compound	case	method	remark	charge state stable throughout the band gap of amorphous InGa3Zn2O8 [e]
oxygen vacancy with incorporated fluorine near the interface between amorphous HfO2 and the amorphous InGa3Zn2O8 beneath it	0.7 angstroms inside the InGa3Zn2O8 (amorphous) from interface 2	HSE	one site in one model; shallow levels aren't counted	1
an O vacancy with added H near the interface of amorphous Al2O3 on amorphous InGa3Zn2O8	0.4 Å into the amorphous Al2O3 from interface 2	HSE	one site in one model; shallow levels aren't counted; the passivant doesn't stay bonded at the defect; includes a wider rearrangement of the stack	3